Calculated properties

PET-OMat-S (machine-learned potential) predicts that 6H-rubidium magnesium fluoride has a cell volume per atom of 15 Å³ per atom.
PW91 predicts that Al4ZrNa (Pm) has a near-Fermi-level density of states (DOS, window half-width ≈ 0.2 eV) of 0.499 states/eV per atom.
LDA gives W2GeSiO8 (Pmmm) (remark: doubtful: it includes the strain energy of another functional's geometry) a formation enthalpy of -2.3 eV per atom.
PET-MAD-S 1.6 (machine-learned potential) gives PbCdCs2Br6 (P4/mmm) a cell volume per atom of 38 Å³ per atom.